MACE-MPA-0 (machine-learned potential) gives Ti₃Co₅ (Cmmm) (+0.5% uniaxial strain along [001]) a strain energy E_s of 0.165 meV atom⁻¹ and a σ (uniaxial, tension positive) of 0.861 GPa.
DFT (r2SCAN) predicts that NaBa₄Ta₃O₁₂ (Im-3m) has a V/N of 14 Å3/atom.